formula  space group  method  result
Cd4BeS4Se  R3m, no. 160  DFT-PBEsol  elastic constant C13 46.63 GPa; elastic constant C33 119.8 GPa; elastic constant C44 15.48 GPa; Poisson's ratio (Hill average) 0.384; longitudinal speed of sound in a polycrystal 4.149 km/s; transverse speed of sound in a polycrystal 1.800 km/s
InGa2N3  P3m1  DFT-r2SCAN  lowest optical phonon at the zone centre (negative if imaginary) 56.03 cm⁻¹